First-principles data

Crystal	Space group	Functional	Mean density of states in a window of roughly ±0.2 eV centred on EF [states/eV per atom]
Ca₃AgAl₃Sn₂	P-62m, hexagonal	WC	0.258